DFT results

crystal & symmetry & system & method & bulk modulus B_0 [GPa] \\
\hline
TiSnS4 & P2221 & 2 + 2 superlattice & PET-OMat-S (machine-learned potential) & 10 \\